4H-carborundum, substitutional Ni impurity at the Si site (NiSi), 4H polytype, charge -2, spin 1, on the hexagonal site of Si, about C3v symmetry, nucleus: C with 3 Si at 1.81 Å and 1 Ni at 2.03 Å, 2.03 Å from the atom with the most spin by PBEsol on HSE06 geometries -> isotropic ¹³C hyperfine coupling constant -2.51 MHz, dipolar part of the ¹³C hyperfine interaction, (A∥ − A$_{iso}$)/2 0.37 MHz, Voronoi spin population of the atom 0.037 electrons
C (Fd-3m), Mg on C's site, charge +1, spin 3/2, about Td symmetry, nucleus: C with 3 C at 1.49 Å and 1 Mg at 1.87 Å, with the most spin, mean of 4 alike by DFT-HSE06 -> isotropic ¹³C hyperfine coupling constant 21.1 MHz, dipolar part of the ¹³C hyperfine interaction, (A∥ − A$_{iso}$)/2 18.8 MHz, Voronoi spin population of the atom 0.453 electrons, s-projected spin magnetization within the atom's PAW sphere 0.019 electrons, p-projected spin magnetization within the atom's PAW sphere 0.303 electrons